ScGa2AlO6 (R3), Sn substituting for Ga (site 2 of 2), 1 in 8 by DFT (r2SCAN) (remark: doubtful) -> net magnetic moment of the simulation cell (spin only) 0.926 μ_B
P1 Sb8 Te11, two-dimensional structure by DFT (r2SCAN) (remark: doubtful) -> work function 5.14 eV